According to EAM (force field), Cu2Ni2Co (P-3m1, No. 164) has an elastic constant C44 of 49.83 GPa, a Poisson's ratio (Hill average) of 0.308, a longitudinal speed of sound in a polycrystal of 5.146 km/s, a transverse speed of sound in a polycrystal of 2.711 km/s and an elastic Debye temperature of 401.1 K.

According to r2SCAN, LaGeBi2 (P4/mmm, No. 123) has an elastic constant C44 of 26.83 GPa, a Poisson's ratio (Hill average) of 0.338, a longitudinal speed of sound in a polycrystal of 3.085 km/s, a transverse speed of sound in a polycrystal of 1.526 km/s and an elastic Debye temperature of 167.2 K.

According to SevenNet-l3i5 (machine-learned potential), Pt4Ni3Fe (I4/mmm, No. 139) has an elastic constant C44 of 117.3 GPa, a Poisson's ratio (Hill average) of 0.344, a longitudinal speed of sound in a polycrystal of 4.851 km/s, a transverse speed of sound in a polycrystal of 2.364 km/s and an elastic Debye temperature of 331.3 K.

At the PET-OMAD-S (machine-learned potential) level, Ta5V3 (P4/mmm) shows an elastic constant C44 of 22.42 GPa, a Poisson's ratio (Hill average) of 0.421, a longitudinal speed of sound in a polycrystal of 3.906 km/s, a transverse speed of sound in a polycrystal of 1.441 km/s and an elastic Debye temperature of 193.6 K.

According to SevenNet-l3i5 (machine-learned potential), In3AuPt2La3 (P-62m, No. 189) has an elastic constant C44 of 21.59 GPa, a Poisson's ratio (Hill average) of 0.395, a longitudinal speed of sound in a polycrystal of 3.250 km/s, a transverse speed of sound in a polycrystal of 1.357 km/s and an elastic Debye temperature of 156.6 K.

According to SevenNet-l3i5 (machine-learned potential), Cu3Fe (I4/mmm, No. 139) (keeping the FeIr3 lattice) has an elastic constant C44 of 47.35 GPa, a Poisson's ratio (Hill average) of 0.355, a longitudinal speed of sound in a polycrystal of 4.424 km/s, a transverse speed of sound in a polycrystal of 2.099 km/s and an elastic Debye temperature of 293.6 K.

According to SevenNet-0+D3(BJ) (machine-learned potential), InCdAsTe (R3m, No. 160) has an elastic constant C44 of 9.98 GPa, a Poisson's ratio (Hill average) of 0.376, a longitudinal speed of sound in a polycrystal of 3.175 km/s, a transverse speed of sound in a polycrystal of 1.413 km/s and an elastic Debye temperature of 150.4 K.

According to PBEsol, AlGaCo2Mn2Ti2 (P-4m2, No. 115) has an elastic constant C44 of 119.4 GPa, a Poisson's ratio (Hill average) of 0.280, a longitudinal speed of sound in a polycrystal of 6.808 km/s, a transverse speed of sound in a polycrystal of 3.762 km/s and an elastic Debye temperature of 543.6 K.

At the PBEsol level, NiCo3Zr2Si4 (P-4m2, No. 115) shows an elastic constant C44 of 118.4 GPa, a Poisson's ratio (Hill average) of 0.264, a longitudinal speed of sound in a polycrystal of 7.059 km/s, a transverse speed of sound in a polycrystal of 3.997 km/s and an elastic Debye temperature of 559.7 K.

According to SevenNet-l3i5 (machine-learned potential), RuCs2F6 (P-3m1, No. 164) has an elastic constant C44 of 6.55 GPa, a Poisson's ratio (Hill average) of 0.326, a longitudinal speed of sound in a polycrystal of 2.629 km/s, a transverse speed of sound in a polycrystal of 1.335 km/s and an elastic Debye temperature of 165.0 K.

At the Stillinger-Weber (force field) level, Zn3Cd3SSe5 (P3m1, No. 156) shows an elastic constant C44 of 27.39 GPa, a Poisson's ratio (Hill average) of 0.284, a longitudinal speed of sound in a polycrystal of 4.421 km/s, a transverse speed of sound in a polycrystal of 2.428 km/s and an elastic Debye temperature of 277.2 K.

At the EAM (force field) level, Al2W5Ti (P-4m2, No. 115) shows an elastic constant C44 of 79.06 GPa, a Poisson's ratio (Hill average) of 0.323, a longitudinal speed of sound in a polycrystal of 5.583 km/s, a transverse speed of sound in a polycrystal of 2.852 km/s and an elastic Debye temperature of 370.1 K.

According to BEEF-vdW, NiCo7 (Fm-3m, No. 225) has an elastic constant C44 of 142.7 GPa, a largest spin moment on one atom of 1.691 μB, a Poisson's ratio (Hill average) of 0.310, a longitudinal speed of sound in a polycrystal of 6.004 km/s, a transverse speed of sound in a polycrystal of 3.153 km/s and an elastic Debye temperature of 471.9 K.

At the MACE-MPA-0 (machine-learned potential) level, NiAgCo4 (P-6m2, No. 187) shows an elastic constant C44 of 49.41 GPa, a Poisson's ratio (Hill average) of 0.310, a longitudinal speed of sound in a polycrystal of 5.247 km/s, a transverse speed of sound in a polycrystal of 2.753 km/s and an elastic Debye temperature of 398.3 K.

At the PET-OMat-S (machine-learned potential) level, Co5Ir2Ni3 (P3m1, No. 156) shows an elastic constant C44 of 79.70 GPa, a Poisson's ratio (Hill average) of 0.295, a longitudinal speed of sound in a polycrystal of 5.350 km/s, a transverse speed of sound in a polycrystal of 2.887 km/s and an elastic Debye temperature of 420.6 K.

At the MACE-MPA-0 (machine-learned potential) level, In9Ir2Ca (P6/mmm, No. 191) shows an elastic constant C44 of 22.77 GPa, a Poisson's ratio (Hill average) of 0.366, a longitudinal speed of sound in a polycrystal of 3.054 km/s, a transverse speed of sound in a polycrystal of 1.403 km/s and an elastic Debye temperature of 162.0 K.

At the MACE-MPA-0 (machine-learned potential) level, CrLiK2H6 (P-3m1, No. 164) shows an elastic constant C44 of 1.91 GPa, a Poisson's ratio (Hill average) of 0.272, a longitudinal speed of sound in a polycrystal of 3.950 km/s, a transverse speed of sound in a polycrystal of 2.209 km/s and an elastic Debye temperature of 303.7 K.

At the PET-OMAD-S (machine-learned potential) level, HgAgRbSe2 (I-4m2, No. 119) shows an elastic constant C44 of 5.63 GPa, a Poisson's ratio (Hill average) of 0.343, a longitudinal speed of sound in a polycrystal of 2.369 km/s, a transverse speed of sound in a polycrystal of 1.158 km/s and an elastic Debye temperature of 130.1 K.

According to PET-OMat-S (machine-learned potential), Al3Cu4Ta (P4/mmm, No. 123) has an elastic constant C44 of 96.36 GPa, a Poisson's ratio (Hill average) of 0.341, a longitudinal speed of sound in a polycrystal of 5.070 km/s, a transverse speed of sound in a polycrystal of 2.494 km/s and an elastic Debye temperature of 349.5 K.

At the PET-OMat-S (machine-learned potential) level, CoRbS2 (R-3m, No. 166) shows an elastic constant C44 of 29.24 GPa, a Poisson's ratio (Hill average) of 0.273, a longitudinal speed of sound in a polycrystal of 4.926 km/s, a transverse speed of sound in a polycrystal of 2.754 km/s and an elastic Debye temperature of 337.9 K.

According to vdW-DF2, IrGe2 (Fm-3m) has an elastic constant C44 of 18.67 GPa, a Poisson's ratio (Hill average) of 0.419, a longitudinal speed of sound in a polycrystal of 3.837 km/s, a transverse speed of sound in a polycrystal of 1.434 km/s and an elastic Debye temperature of 179.3 K.

According to SevenNet-l3i5 (machine-learned potential), GaAu2Cd (P63/mmc, No. 194) has an elastic constant C44 of 10.73 GPa, a Poisson's ratio (Hill average) of 0.438, a longitudinal speed of sound in a polycrystal of 2.884 km/s, a transverse speed of sound in a polycrystal of 0.956 km/s and an elastic Debye temperature of 120.0 K.

At the PET-OMAD-S (machine-learned potential) level, BiRu2BaP (I4mm, No. 107) shows an elastic constant C44 of 42.09 GPa, a Poisson's ratio (Hill average) of 0.245, a longitudinal speed of sound in a polycrystal of 3.728 km/s, a transverse speed of sound in a polycrystal of 2.166 km/s and an elastic Debye temperature of 253.9 K.

At the MACE-MPA-0+D3(BJ) (machine-learned potential) level, Rb3ClBr2 (P-3m1) shows an elastic constant C44 of 11.95 GPa, a Poisson's ratio (Hill average) of 0.298, a longitudinal speed of sound in a polycrystal of 2.667 km/s, a transverse speed of sound in a polycrystal of 1.430 km/s and an elastic Debye temperature of 140.9 K.

At the PET-MAD-S 1.6 (machine-learned potential) level, In5AlP6 (P31m, No. 157) shows an elastic constant C44 of 27.26 GPa, a Poisson's ratio (Hill average) of 0.290, a Vickers hardness (empirical estimate) of 4.964 GPa, a longitudinal speed of sound in a polycrystal of 5.024 km/s, a transverse speed of sound in a polycrystal of 2.734 km/s and an elastic Debye temperature of 311.5 K.

According to MACE-MPA-0 (machine-learned potential), Mn2P (I4/mcm) has an elastic constant C44 of 52.33 GPa, a Poisson's ratio (Hill average) of 0.314, a longitudinal speed of sound in a polycrystal of 6.049 km/s, a transverse speed of sound in a polycrystal of 3.147 km/s and an elastic Debye temperature of 472.5 K.

According to PBEsol, Cd2SeTe (R3m) (on the lattice of Hg2SeTe) has an elastic constant C44 of 12.66 GPa, a Poisson's ratio (Hill average) of 0.344, a longitudinal speed of sound in a polycrystal of 3.300 km/s, a transverse speed of sound in a polycrystal of 1.611 km/s and an elastic Debye temperature of 170.1 K.

At the SevenNet-0 (machine-learned potential) level, Ga2Fe5Si (I4/mmm, No. 139) shows an elastic constant C44 of 94.09 GPa, a Poisson's ratio (Hill average) of 0.357, a longitudinal speed of sound in a polycrystal of 5.423 km/s, a transverse speed of sound in a polycrystal of 2.554 km/s and an elastic Debye temperature of 376.8 K.

According to PET-OMat-S (machine-learned potential), PdSrS (I41md, No. 109) has an elastic constant C44 of 19.91 GPa, a Poisson's ratio (Hill average) of 0.339, a longitudinal speed of sound in a polycrystal of 4.240 km/s, a transverse speed of sound in a polycrystal of 2.091 km/s and an elastic Debye temperature of 249.4 K.

According to PET-OMat-S (machine-learned potential), Al3ZnPt4Ce2 (P-4m2, No. 115) has an elastic constant C44 of 42.95 GPa, a Poisson's ratio (Hill average) of 0.422, a longitudinal speed of sound in a polycrystal of 3.545 km/s, a transverse speed of sound in a polycrystal of 1.304 km/s and an elastic Debye temperature of 165.2 K.

At the PET-OMat-S (machine-learned potential) level, Lu4ScCd5 (P4/mmm) shows an elastic constant C44 of 49.47 GPa, a Poisson's ratio (Hill average) of 0.274, a longitudinal speed of sound in a polycrystal of 3.401 km/s, a transverse speed of sound in a polycrystal of 1.897 km/s and an elastic Debye temperature of 217.3 K.

According to PET-MAD-S 1.6 (machine-learned potential), SbInF6 (R-3, No. 148) has an elastic constant C44 of 31.40 GPa, a Poisson's ratio (Hill average) of 0.092, a longitudinal speed of sound in a polycrystal of 2.830 km/s, a transverse speed of sound in a polycrystal of 1.897 km/s and an elastic Debye temperature of 245.3 K.